{"formula": "ZrSi2CGe2", "sg": "Imm2", "case": "-3% biaxial strain in the (100) plane", "xc": "r2SCAN", "length of lattice vector a [angstrom]": 3.317, "unit-cell parameter b [angstrom]": 3.766, "c lattice constant [angstrom]": 17.59, "calculated density [g cm⁻³]": 4.605, "average nearest-neighbor distance ⟨dNN⟩ [angstrom]": 2.159, "minimum first-shell distance around Ge [angstrom]": 2.332}